Calculations on a (110) slab of MgHf4Zn5 (P4/mmm, tetragonal) (4.6 Å film) with PBEsol yield a calculated electronic band gap of 0.00 eV. Calculations on TaPd6Te (P4/mmm, tetragonal) with HSE06 yield an average DOS within approximately ±0.4 eV of the Fermi level of 0.353 states/eV per atom.